Computed values

Crystal & Case & Functional & Remark & Result \\
\hline
α-cristobalite SiO2(101) terminated by 4.9 non-geminal single silanol groups per nm² & reaction O-SiH(NMe2)2* + O → O-Si(NMe2)2* + OH (hydrogen abstraction by a radical; following O-H* + SiH(NMe2)3 → O-SiH(NMe2)2* + HNMe2; the grafted Si is bonded to one O of the surface), 1.63 nm² surface cell & rev-vdW-DF2//r²SCAN+rVV10 & not checked against measurements & reaction energy (from the separated reactants to the separated products, at the best site found) -0.67 eV \\
bond scission of adsorbed CHCHCHCCH that gives CHCCHCHC* and H* on copper (111) & - & r²SCAN+rVV10//rev-vdW-DF2 & not checked against measurements & reaction energy (each species adsorbed separately) 0.40 eV \\
bond scission of adsorbed MoOCl4 that gives MoOCl3* and Cl* on molybdenum (110) & - & optB88-vdW//rev-vdW-DF2 & this method puts whole depositions too far uphill & reaction energy (each species adsorbed separately) -1.06 eV \\
the reaction SiHOH* → SiOH* + H* on Si-terminated Mo3Si(110) & - & rev-vdW-DF2 & not checked against measurements & reaction energy (each species adsorbed separately) 0.28 eV \\
the reaction cyclo[CH(O)CHCHCHCH]* + O* → cyclo[CCH(O)CHCHCH]* + OH* on Ru(10-15) & - & r²SCAN+rVV10//rev-vdW-DF2 & not checked against measurements & reaction energy (each species adsorbed separately) 0.16 eV \\
amorphous Al2O3 film surface with an areal OH density of 7.2/nm² & reaction AsH3 → AsH2* + H* (with the H going to the surface's O), 1.11 nm² supercell & ωB97M-V//r²SCAN+rVV10 & not checked against measurements; one patch of a glass that a learned potential made; the slab has a lower form & reaction energy (from the separated reactants to the adsorbed products, with the surface annealed) -0.12 eV \\
AlBrI* dissociation to AlBr* + I* on the Al3Sc(111) surface exposing both Al and Sc & - & optB88-vdW//rev-vdW-DF2 & this method puts whole depositions too far uphill & reaction energy (each species adsorbed separately) -0.19 eV \\
reaction W((CH3)3CN)* → W(CH3C(CH2)(CH3)N)* + H* on W(110) & - & r²SCAN+rVV10//rev-vdW-DF2 & this method puts whole depositions too far uphill; a bond is so stretched that an adsorbate may be little more than its pieces; a ligand is bound by another atom than usual & reaction energy (each species adsorbed separately) -0.30 eV \\
elementary step Ir(CH2CHCH2)(CH2CCH2)* + * → Ir(CH2CHCH2)* + CH2CCH2* on Ir(211) & - & rev-vdW-DF2 & this method puts whole depositions too far uphill & reaction energy (each species adsorbed separately) -0.18 eV \\
silicon (100)-(2×1) with a single fluorine on each dimer atom & etch step (*Ge)(*Si)SiF2 → the surface without it + SiF2(g) (SiF2 leaving; once the site has reacted with 1 F2; Ge in place of one of the site's Si neighbours), 1.18 nm² surface cell & r²SCAN+rVV10 & not checked against measurements & reaction energy (to the adsorbed products, before desorption) 2.72 eV \\
reaction Hacac* → acac* + H* on Si-terminated CoSi2(111) & Hacac: acetylacetone (enol), acac: acetylacetonate & rev-vdW-DF2 & not checked against measurements & reaction energy (each species adsorbed separately) -0.43 eV \\
bond scission of adsorbed CH3CH(CH2)OH that gives CH3C(CH2)OH* and H* on cobalt (0001) & - & rev-vdW-DF2 & not checked against measurements & reaction energy (each species adsorbed separately) -0.45 eV \\
porous organosilica glass (SiCOH) with Me/Si = 2/3 (simulation cell: Si27C18O45H54) & reaction Si-O + HCl → Si-Cl + H-O of one molecule with one Si-O bond, for one representative 1.62 Å Si–O bond, attacked Si coordinated by 3 O and 1 C, leaving O by 2 Si, Si–O–Si angle 141° & r²SCAN on r²SCAN+rVV10 geometries & the same calculation in r2SCAN+rVV10 missed its lab check on reaction energies; the glass is a bond-switching model & reaction energy (from the free gas and the empty glass, negative if favourable) 0.52 eV \\
Ti(NH3)Br4* dissociation to Ti(NH3)Br3* + Br* on the TiN(100) surface exposing both N and Ti & - & optB88-vdW//rev-vdW-DF2 & this method puts whole depositions too far uphill & reaction energy (each species adsorbed separately) 0.51 eV \\
elementary step Mo(NH2)Br2* + H* → Mo(NH2)Br* + HBr* on β-Mo2N(001) with mixed Mo/N termination & - & optB88-vdW//rev-vdW-DF2 & this method puts whole depositions too far uphill; the program warned about an electronic state & reaction energy (each species adsorbed separately) 1.59 eV \\
otherwise clean 2×1 Si0.5Ge0.5(001) & reaction Cl* + H* → HCl(g) (recombinative desorption) at neighbouring atoms of two dimers in one row (Si-Cl and Si-H), 2.46 nm² surface cell & HSE06-D3(BJ)//r²SCAN+rVV10 & not checked against measurements; one random arrangement of the alloy & reaction energy (to the separated products) 2.57 eV \\